Q: What does r2SCAN give for MoCo3Ni3 in P21/m?
A: The V/N is 11.2 A^3/atom.

Task: estimate the r2SCAN result for cubic MnCoRhSi in F-43m, no. 216.
Answer: density 8.35 g/cm3, decomposition energy (negative if stable) 21 meV atom⁻¹, energy of cohesion 5.11 eV per atom and N(E_F) 0.23 per eV per atom

Task: estimate the r2SCAN result for tetragonal TiTa2AgZnSn2Ge in P4/nmm, no. 129.
Answer: maximum local moment m_max 0.36 μ_B, μ_0M 0.00 T, Fermi-level spin polarization magnitude 0.00 % and energy by which FM order is favored over the best competing order -5 meV per magnetic atom

Q: What does r2SCAN give for monoclinic Ga5HfO3 in P21/c, no. 14 (ISPIN = 1)?
A: The V/N is 15.3 A^3/atom.